## Hf4NiSi (P4/mcc), (101) surface, 6.0 Å film
HSE06 results
vacuum work function: 3.62 eV

## Mg2YAg (Cmcm, No. 63)
SG4 results
DOS near EF (about ±0.4 eV): 0.633 states/eV per atom

## (110) MgY2Au surface (P4/mmm, No. 123), 10.4 Å film
r2SCAN results
vacuum work function: 3.59 eV

## Ir3Rh5Co8 (P3m1, No. 156), copper substitutional on cobalt (site 8 of 8), 12.5% Cu
PBEsol+DMFT results
max. long-lived d moment (PM state): 1.061 Bohr magnetons
largest instantaneous d-shell magnetic moment: 1.736 Bohr magnetons